An ordered monolayer of the carboxylic acid C13H10O2 (R-COOH → RCOO* + ½ H2, R = biphenyl-4-yl) on clean Ru(0001) single-crystal surface (4.54 molecules per square nanometre, with 2 in the computational cell) was studied in BEEF-vdW on rev-vdW-DF2 geometries (remark: this kind of calculation missed its lab check; such changes were mostly too negative), where its change in work function on coating equals -1.83 eV.
An ordered monolayer of the silanetriol C12H25F3O3Si (O-H* + R-Si(OH)3 → O-Si(OH)2R* + H2O, R = 12,12,12-trifluorododecyl) on α-Al2O3(0001) (hydroxylated, 15.3 μ-OH/nm²) (3.41 molecules per square nanometre, with 2 in the computational cell) was studied in BEEF-vdW on rev-vdW-DF2 geometries (remark: this kind of calculation missed its lab check; such changes were mostly too negative; the silanes aren't cross-linked), where its change in work function on coating (the step in the vacuum level, with no band bending) equals 2.71 eV.